amorphous phase of In-Ga-Zn-O with 3:1:1 cation stoichiometry, O atom (bonded to 2 In and 1 Ga; to 3 In and 1 Ga without the defect; 3.34 Å from the defect) at an O vacancy (charge +2; the missing O was bonded to 2 In and 1 Ga; nearest metals Ga at 1.9 Å, In at 2.2 Å, In at 2.2 Å, In at 3.4 Å and In at 3.8 Å); r2SCAN (remark: such values missed their lab check; a learned potential made the glass; includes a lasting rearrangement of the glass); quadrupole coupling C_Q of ¹⁷O -2.54 MHz; field-gradient asymmetry η 0.80
a-InGaZnO4 at a low density of 4.75 g/cm³, O atom (bonded to 2 Ga and 1 Zn; 2.88 Å from the defect) at interstitial H (charge -1; as a hydroxyl; nearest metals Zn at 2.5 Å, In at 2.9 Å, Ga at 3.3 Å, Ga at 3.4 Å and Zn at 3.6 Å); HSE06 on r2SCAN geometries (remark: such values missed their lab check; a learned potential made the glass; it may ionize in a larger cell; metals trap two of the electrons, and in HSE06 such forms are almost never as stable as charge +1); quadrupole coupling C_Q of ¹⁷O 5.87 MHz
amorphous In-Zn oxide (In:Zn = 2:1), O atom (bonded to 1 In and 2 Zn at 1.94 to 2.05 Å), defect-free, quenched sample 2; r2SCAN (remark: such values missed their lab check; a learned potential made the glass); quadrupole coupling C_Q of ¹⁷O -4.97 MHz; field-gradient asymmetry η 0.69
amorphous phase of In-Ga-Zn-O with 1:3:2 cation stoichiometry, O atom (bonded to 2 In and 2 Ga; 2.73 Å from the defect) at interstitial H (charge +1; as a hydroxyl; nearest metals Ga at 2.4 Å, Zn at 2.6 Å, In at 2.6 Å, Ga at 2.7 Å and Zn at 2.9 Å); HSE06 on r2SCAN geometries (remark: such values missed their lab check; a learned potential made the glass); quadrupole coupling C_Q of ¹⁷O 4.27 MHz
amorphous In-Ga-Zn oxide (In:Ga:Zn = 4:1:1), O atom (bonded to 3 In and 1 Zn; 3.67 Å from the defect) at an O vacancy (charge +2; the missing O was bonded to 2 In, 1 Ga and 1 Zn; nearest metals Ga at 2.3 Å, In at 2.3 Å, In at 2.5 Å, Zn at 2.7 Å and In at 3.6 Å); r2SCAN (remark: such values missed their lab check; a learned potential made the glass; includes a lasting rearrangement of the glass); quadrupole coupling C_Q of ¹⁷O -1.54 MHz; field-gradient asymmetry η 0.87
amorphous phase of In-Ga-Zn-O with 2:2:1 cation stoichiometry, O atom (bonded to 2 Ga and 2 Zn; to 2 Ga and 1 Zn without the defect; 3.54 Å from the defect) at interstitial H (charge -1; as a hydroxyl; nearest metals In at 2.5 Å, Zn at 2.5 Å, In at 2.9 Å, Zn at 3.0 Å and In at 3.2 Å); HSE06 on r2SCAN geometries (remark: such values missed their lab check; a learned potential made the glass; metals trap two of the electrons, and in HSE06 such forms are almost never as stable as charge +1; includes a lasting rearrangement of the glass; the sign means little, as η is near 1); quadrupole coupling C_Q of ¹⁷O 1.85 MHz
amorphous In-Zn oxide (In:Zn = 1:3), O atom (bonded to 2 In and 2 Zn; 2.94 Å from the defect) at an O vacancy (charge +2; the missing O was bonded to 3 In and 1 Zn; nearest metals Zn at 1.7 Å, In at 2.6 Å, In at 2.7 Å, In at 2.8 Å and Zn at 3.2 Å); LAK on r2SCAN geometries (remark: such values missed their lab check; a learned potential made the glass; includes a lasting rearrangement of the glass); quadrupole coupling C_Q of ¹⁷O -2.34 MHz
amorphous In-Ga-Zn oxide (In:Ga:Zn = 4:2:3), O atom (bonded to 3 In at 2.08 to 2.15 Å), defect-free, quenched sample 2; HSE06 on r2SCAN geometries (remark: such values missed their lab check; a learned potential made the glass); quadrupole coupling C_Q of ¹⁷O 5.65 MHz
amorphous phase of In-Ga-Zn-O with 5:1:3 cation stoichiometry, O atom (bonded to 3 In and 1 Zn; 3.58 Å from the defect) at an O vacancy holding two H (charge 0; as two H on metals; the missing O was bonded to 2 In and 1 Zn; nearest metals In at 2.1 Å, In at 2.1 Å, Zn at 2.2 Å, In at 3.2 Å and Zn at 3.2 Å); r2SCAN (remark: such values missed their lab check; a learned potential made the glass); quadrupole coupling C_Q of ¹⁷O -1.25 MHz; field-gradient asymmetry η 0.32
amorphous In-Ga-Zn oxide (In:Ga:Zn = 3:1:2), O atom (bonded to 1 In and 2 Ga; 3.11 Å from the defect) at an O vacancy holding one H (charge +1; as H on metal; the missing O was bonded to 1 In, 1 Ga and 2 Zn; nearest metals Zn at 2.0 Å, Zn at 2.0 Å, In at 2.5 Å, Ga at 2.9 Å and Ga at 3.2 Å); LAK on r2SCAN geometries (remark: such values missed their lab check; a learned potential made the glass); quadrupole coupling C_Q of ¹⁷O 4.99 MHz
amorphous phase of In-Ga-Zn-O with 1:1:2 cation stoichiometry, O atom (bonded to 1 In and 3 Zn; 2.74 Å from the defect) at interstitial H (charge +1; as a hydroxyl; nearest metals Zn at 2.5 Å, Zn at 2.6 Å, Zn at 2.6 Å, Zn at 2.9 Å and Zn at 3.0 Å); r2SCAN (remark: such values missed their lab check; a learned potential made the glass; includes a lasting rearrangement of the glass); quadrupole coupling C_Q of ¹⁷O 1.90 MHz; field-gradient asymmetry η 0.80
amorphous In-Ga-Zn oxide (In:Ga:Zn = 2:1:1), O atom (bonded to 2 In and 1 Zn; to 2 In and 2 Zn without the defect; 3.30 Å from the defect) at an O vacancy (charge +2; the missing O was bonded to 1 In, 1 Ga and 2 Zn; nearest metals Zn at 1.9 Å, In at 2.4 Å, Zn at 2.8 Å, Ga at 2.8 Å and Ga at 3.6 Å); r2SCAN (remark: such values missed their lab check; a learned potential made the glass; includes a lasting rearrangement of the glass); quadrupole coupling C_Q of ¹⁷O 3.04 MHz; field-gradient asymmetry η 0.53